Simulation summary

monolayer PtSe2 stacked on monolayer MoSSe | r²SCAN+rVV10 | binding energy E_b 16.1 meV/Å^2 | interlayer spacing 3.51 Å | interface dipole potential step 0.0806 eV